{"compound": "orthorhombic InAl3N2As2", "space_group": "No. 35", "method": "r2SCAN", "remark": "doubtful: it relaxed to a cell whose proportions differ from the given one's by over 8%", "reflectance R at λ = 589 nm [%]": 20.87, "refractive index n (λ = 589 nm)": 2.626, "extinction coefficient at 589 nm": 0.355, "refractive index n (λ = 193 nm)": 2.221, "extinction coefficient at 193 nm": 2.206}
{"compound": "orthorhombic magnesium molybdenum selenide Mg2MoSe5", "space_group": "No. 63", "system": "external pressure of 15 GPa", "method": "PBEsol", "reflectance R at λ = 589 nm [%]": 52.53, "extinction coefficient at 589 nm": 2.997, "refractive index n (λ = 193 nm)": 1.994, "extinction coefficient at 193 nm": 2.060}
{"compound": "tetragonal copper selenide Cu4Se3", "space_group": "No. 141", "method": "r2SCAN", "reflectance R at λ = 589 nm [%]": 25.38, "refractive index n (λ = 589 nm)": 1.857, "extinction coefficient at 589 nm": 1.339, "refractive index n (λ = 193 nm)": 1.782, "extinction coefficient at 193 nm": 1.291}
{"compound": "trigonal titanium tin platinum selenide TiSnPtSe6", "space_group": "No. 156", "method": "rev-vdW-DF2", "reflectance R at λ = 589 nm [%]": 46.25, "refractive index n (λ = 589 nm)": 3.492, "extinction coefficient at 589 nm": 2.410, "refractive index n (λ = 193 nm)": 1.366, "extinction coefficient at 193 nm": 2.121}